hydroxylated α-cristobalite SiO2(101) (single silanols, 4.9 OH/nm²), C atom (in C2H5Cl3Mo; bonded to 2 H, C and Mo) of the adsorbed product of the step O-MoCl4* + BEt3 → O-MoEtCl3* + BEt2Cl (earlier: MoCl5 binds at O-H and loses Cl as HCl), adsorbed at a surface density of 0.61 × 10¹⁴ per cm² by HSE06 ΔSCF on r2SCAN+rVV10 geometries (remark: not checked against measurements; the product may have lower forms) → core-level C 1s binding-energy shift (relative to C bonded to 3 H and C in gaseous BEt3) -0.28 eV
the gas-phase reaction ZnCl(NHMe) → ZnHCl + HN=CH2 by ωB97M-V//PBE0-D3(BJ) (remark: not checked against measurements) → enthalpy of activation at 298 K (one step) 183.9 kJ/mol, one-step Gibbs energy of the transition state relative to the reactants at 298 K and 1 bar 188 kJ/mol, one-step Gibbs energy of the transition state relative to the reactants at 500 K and 1 bar 190 kJ/mol, one-step Gibbs energy of the transition state relative to the reactants at 700 K and 1 bar 193 kJ/mol